## MgScCu (P-62m)
MACE-MPA-0 (machine-learned potential) results
formation energy: -0.17 eV per atom

## HgZn2S3 (C2)
PBEsol results
formation energy: -0.50 eV per atom

## HfPt5 (Cmmm)
HSE06 results
formation energy: -0.86 eV per atom

## Lu2RuAgC (P4/mmm)
vdW-DF2 results
formation energy: -0.45 eV per atom

## Zr2PdSi2 (Immm)
r2SCAN results
formation energy: -0.98 eV per atom

## B2Al2N3As (Cmm2)
r2SCAN+D4 results
formation energy: -0.45 eV per atom

## FrYSe2 (R-3m)
PBEsol results
formation energy: -1.71 eV per atom

## MgCd3OTe3 (Pm)
LAK results
remark: doubtful: it includes the strain energy of another functional's geometry
formation energy: -0.77 eV per atom

## Sc3Ga (Pm-3m)
HSE06 results
formation energy: -0.32 eV per atom

## Ru2Ni (I4/mmm)
SOGGA results
formation energy: 0.13 eV per atom

## Mg2Zn3S4Se (I-4m2)
vdW-DF-cx results
remark: doubtful: it includes the strain energy of another functional's geometry
formation energy: -1.09 eV per atom

## BaMnRhP2 (I-4m2)
LDA results
formation energy: -0.98 eV per atom